Calculated properties

r2SCAN+rVV10 predicts that P42/nmc tetragonal Hf₀.₇₅Zr₀.₂₅O₂ containing 6.25% germanium on the metal sites (fully relaxed, single Hf₂₃Zr₇Ge₂O₆₄ SQS) (remark: this method missed its lab check) has a relative energy with respect to the ferroelectric Pca2_1 phase of 9.8 meV per formula unit.
HSE06 on r2SCAN geometries predicts that a Zn atom (bonded to 4 O; 3.03 Å from the defect) at an O vacancy holding one H (charge -1; as H on metal; the missing O was bonded to 1 In, 1 Ga and 2 Zn; nearest metals Ga at 1.5 Å, Zn at 1.9 Å, In at 2.0 Å, Zn at 2.7 Å and Zn at 2.8 Å) in a-In–Ga–Zn–O with cation ratio In:Ga:Zn = 5:1:6 (remark: such values missed their lab check; a learned potential made the glass; it may ionize in a larger cell; metals trap two of the electrons, and in HSE06 such forms are almost never as stable as charge +1) has a ⁶⁷Zn quadrupole coupling constant (C_Q) of -20.8 MHz.
r2SCAN+rVV10 gives the (010) surface of β (C2/m) Ga2O3 (Δμ_H2O = -1.0 eV (vs. the gas-phase H2O molecule, 0 K), most stable termination identified) (remark: not checked against measurements) a θ_H2O of 5.8 H2O per nm².
LAK on r2SCAN geometries predicts that an In atom (bonded to 5 O; 2.71 Å from the defect) at interstitial H (charge -1; as H on metal; nearest metals Zn at 1.6 Å, In at 2.0 Å, In at 2.7 Å, Ga at 3.1 Å and In at 3.4 Å) in a-In–Ga–Zn–O with cation ratio In:Ga:Zn = 3:1:1 (remark: such values missed their lab check, which had only other elements; a learned potential made the glass; usually not the lowest form at this charge) has a ¹¹⁵In NMR quadrupolar coupling parameter C_Q of 283 MHz.
r2SCAN meta-GGA gives an O atom (bonded to 2 In and 1 Zn; 1.86 Å from the defect) at interstitial H (charge +1; as a hydroxyl; nearest metals In at 2.5 Å, In at 2.5 Å, In at 2.7 Å, Zn at 3.0 Å and In at 3.3 Å) in a-In–Ga–Zn–O with cation ratio In:Ga:Zn = 2:1:2 (remark: not checked against measurements; a learned potential made the glass; without the cell's charged background, about 0.2 eV higher per unit of positive charge; with the core hole its sign may differ) an initial-state O 1s core-level binding energy shift relative to the O average in the defect-free film of 0.11 eV and a defect-induced initial-state shift in the O 1s binding energy of the same atom of 0.41 eV.
r2SCAN meta-GGA predicts that a Zn atom (with a share of the trapped electrons; neighbours O at 1.89, 2.02 and 2.09 Å; nearest metal In at 2.63 Å; 2.06 Å from the defect) at an O vacancy with one H 2.0 Å away (charge -1; as H on metal; the missing O was bonded to 1 In and 3 Zn; the metals nearest to the vacant site are In at 1.6 Å, Zn at 1.9 Å, Zn at 2.1 Å, Zn at 2.6 Å and Zn at 3.3 Å) in amorphous indium-zinc oxide (1:1 In:Zn) (remark: not checked against measurements; a learned potential made the glass; it may ionize in a larger cell; metals trap two of the electrons, and in HSE06 such forms are almost never as stable as charge +1; without the cell's charged background, about 0.2 eV higher per unit of positive charge; with the core hole its sign may differ) has an initial-state Zn 1s core-level binding energy shift relative to the Zn average in the defect-free film of 0.47 eV and a defect-induced initial-state shift in the Zn 1s binding energy of the same atom of 0.41 eV.
r2SCAN+rVV10 predicts that a free-standing (210) slab of antipolar orthorhombic (Pbca) HfO₂ with 8 cation layers (indexing cell 10.0 Å × 5.2 Å × 5.0 Å, H₂O uptake of 3 per 73 Å² per side) (remark: not checked against measurements) has a longitudinal surface stress along the 5.04 Å edge of the surface cell (negative if compressive) of -1.38 N/m, a surface stress σ_s perpendicular to the 5.04 Å cell vector (negative if compressive) of 0.56 N/m and an absolute shear surface stress along the 5.04 Å lattice vector of 0.00 N/m.
DFT (PBEsol) gives an isolated Zn adatom at a close-packed step edge of Al(100) (remark: the same calculation in r2SCAN+rVV10 missed its lab check on barriers) an activation energy for adatom hopping on the upper terrace of 0.636 eV, a step-edge diffusion barrier (hopping along the step's foot) of 0.372 eV, a downhill hopping barrier across the step, from the upper edge of 0.720 eV, an Ehrlich-Schwoebel (ES) barrier, hopping mechanism, as descent saddle minus terrace saddle of 0.076 eV, an activation energy for step descent via the exchange mechanism, starting at the upper edge of 0.536 eV and a Schwoebel barrier for exchange at the step edge (descent saddle less terrace saddle) of -0.108 eV.
HSE06 on r2SCAN geometries predicts that interstitial Pd at the 90° Shockley partial in Si (Fd-3m) (Burgers vector 1/6⟨112⟩, line along ⟨110⟩, glide plane (111), core structure: glide set, with the double-period reconstruction, one defect per 15.4 Å of line) (remark: the same calculation in r2SCAN missed its lab check) has a dislocation binding energy for a Fermi level 0.09 eV above the valence band maximum, positive if attractive of 0.82 eV and a dislocation binding energy for a Fermi level 0.97 eV above the valence band maximum, positive if attractive of 0.82 eV.
r2SCAN+rVV10 with HSE06 band edges gives a platinum-on-germanium substitution in cristobalite-like GeSe₂ (I4̄2d, No. 122) (each chemical potential set to the energy per atom of the pure element) (remark: not checked against measurements) a formation energy with the Fermi level at midgap of 1.73 eV and a ground-state defect charge for E_F − E_V = E_g/2 of -1 e.
r2SCAN on PBEsol geometries predicts that randomly placed Sb atoms on Si sites in NiSi (Pnma) (3.1 per 100 lattice sites, or 6% of the Si sites) has an approximate relative contribution of nickel to the PDOS at E_F of 80 %, an approximate relative contribution of silicon to the PDOS at E_F of 18 % and an approximate relative contribution of antimony to the PDOS at E_F of 2 %.
rev-vdW-DF2 gives Mg adatom on θ-TaN(0001) with 1 ML NH at the next N sites (remark: the same calculation in r2SCAN+rVV10 missed its lab check on metal adatoms; an idealized termination) an adsorption energy referenced to the isolated gas-phase atom (negative if bound) of -1.520 eV.
HSE06 hybrid DFT gives a lithium–vacancy defect pair (Li_Ga–V_N) in wurtzite GaN (P6₃mc, No. 186) (charge 0, spin 1/2, about Cs symmetry, nucleus: Ga with 4 N at 1.93 to 1.98 Å, 3.09 Å from the atom with the most spin, mean of 2 alike) (remark: this charge is never the stable one) a ⁶⁹Ga quadrupole coupling constant of 10.6 MHz, an EFG asymmetry parameter η of 0.57, a local spin population from Voronoi analysis of 0.005 electrons, a s-orbital spin population in the atom's PAW sphere of 0.002 electrons, a site-projected net spin of p character (PAW sphere) of 0.003 electrons and an integrated d spin density inside the atomic PAW sphere of 0.001 electrons.
a collision-limit estimate on ωB97M(2)//PBE0-D3(BJ) gives the gas-phase reaction Ca(C5Me5)2 → Ca(C5Me5) + C5Me5 (remark: not checked against measurements) an upper bound on log10(k∞/s⁻¹) at 200 °C of -18.9, an upper bound on log10(k∞/s⁻¹) at 300 °C of -12.3 and an upper bound on log10(k∞/s⁻¹) at 400 °C of -7.6.
HSE06 on r2SCAN+rVV10 geometries predicts that cubic rocksalt (B1) GaN with lithium and phosphorus substituting 8.33% and 8.33% of the cations, respectively (fully relaxed, single Ga₄₀Li₄P₄N₄₈ SQS) (remark: the same calculation in r2SCAN+rVV10 missed its lab check) has a ΔE vs. wurtzite (B4) of 702.4 meV per formula unit.
DFT-LDA predicts that a (111) superlattice of rock-salt MgO and ZnO (3 and 1 cation planes in turn, stress-free) (remark: not checked against measurements) has an energy ΔE relative to a phase-separated mixture of 0.75 MgO (B1) and 0.25 ZnO (B4) of 51.5 meV per formula unit.
ωB97M-V/SMD//B3LYP-D4 with no outer waters gives the aqueous conversion of [Ba(H3SiO4)(H2O)8]⁺ (capped square antiprismatic, singlet, ligand bound by 1 OH, protonated at O ×2 and coordinated O) to [Ba(H3SiO4)(H2O)6]⁺ (dodecahedral, singlet, ligand bound by 1 O and 1 OH, protonated at O ×2 and coordinated O) (balanced by liquid water; ligand, in any protonation state: silicate) (remark: not checked against measurements) a standard free energy change ΔG° at 25 °C of 0.7 kJ/mol.
harmonic transition-state theory on r2SCAN+rVV10//rev-vdW-DF2 predicts that Mo(CO)₆* + O* → Mo(CO)₅* + CO₂* on Mo(321) (10.8 O/nm² precoverage) (1.67 nm² of surface per periodic cell) (remark: the same calculation in rev-vdW-DF2 missed its lab check on clean surfaces' barriers; an adsorbed state may be short-lived; the barrier may be too high, as the path starts above the reactants' lowest state; may be too fast, as any rise to the separated fragments isn't counted) has a log10 of the forward reaction rate per site in s⁻¹ at unit coverages and 200 °C of -24.3, a log10 of the forward reaction rate per site in s⁻¹ at unit coverages and 300 °C of -18.2 and a log10 of the forward reaction rate per site in s⁻¹ at unit coverages and 400 °C of -13.8.
HSE06 hybrid DFT predicts that an N atom (bonded to 3 Si at 1.73 to 1.75 Å; 2.7 Å from the defect's centre; 0.3 Å into the amorphous SiO2 from the interface) at a regular Si-Si bond with added O (charge 0; 1.1 Å into the Si from the interface) in a stack of nitrided SiO2 on Si(001) (remark: one small model of the interface) has an IAO partial charge on N in the ground state of -1.12 e.
ωB97M-V//ωB97X-D3(BJ) gives the electron-impact fragmentation of Cr(C₂H₄)(CO)₅ gas into the anion Cr(C₂H₄)(CO)₄⁻ and the cation CO⁺ (remark: not checked against measurements) a thermochemical threshold at 0 K of 14.13 eV.
r2SCAN+rVV10 on rescaled rev-vdW-DF2 geometries gives a single niobium solute atom on a substitutional site 2.3 Å below the (101̄1) surface of ruthenium (remark: the same calculation in rev-vdW-DF2 missed its lab check on pure metals) an E_sub (Nb replacing Ru, solid Nb and Ru as references) of -0.95 eV and a seg. energy (ref. like site at depth 4.4 Å, negative favors this site) of -0.30 eV.
HSE06 on r2SCAN geometries gives an O atom (bonded to 2 Ga and 1 Zn; 2.80 Å from the defect) at interstitial H (charge +1; as a hydroxyl; nearest metals Ga at 2.3 Å, Zn at 2.4 Å, Zn at 2.4 Å, Ga at 2.7 Å and Zn at 2.7 Å) in a-In–Ga–Zn–O with cation ratio In:Ga:Zn = 1:3:2 (remark: such values missed their lab check; a learned potential made the glass) a ¹⁷O QCC (C_Q) of 6.54 MHz.
LAK on r2SCAN geometries gives the 48 In atoms in amorphous In-Ga oxide (In:Ga = 2:1) (defect-free, quenched sample 4) (remark: such values missed their lab check, which had only other elements; a learned potential made the glass) a mean absolute ¹¹⁵In quadrupolar coupling constant C_Q over all sites of 212 MHz, a mean absolute ¹¹⁵In C_Q of the 17 InO5 sites of 247 MHz, a mean absolute ¹¹⁵In C_Q of the 27 InO6 sites of 189 MHz and a mean absolute ¹¹⁵In C_Q of the 4 InO7 sites of 221 MHz.
a mean-field microkinetic model on optB88-vdW//rev-vdW-DF2 (worse than guessing on published processes) predicts that the W(CO)₆/H₂O₂ thermal ALD process for W on W(110) (doses: 10 Pa for 2 s then 100 Pa for 10 s, with 5 s purges) (remark: this model missed its lab check; the model has no sink for the precursor's carbon, so any that stays limits growth; saturation is unsure, as dense layers rebuild the surface; self-limited growth, with solid W17O47 favoured) has a net number of W atoms deposited per unit area per cycle at 100 °C of 0.31 atoms/nm², a net number of W atoms deposited per unit area per cycle at 200 °C of 2.9 atoms/nm² and a net number of W atoms deposited per unit area per cycle at 400 °C of 3.8 atoms/nm².